Calculated properties

Crystal & Theory & Remark & BDE_298 [kJ/mol] \\
\hline
gas-phase reaction Sc(OMe)3 → Sc(OMe)2 + OMe & CCSD(T)//PBE0-D3(BJ) & not checked against measurements & 486.2 \\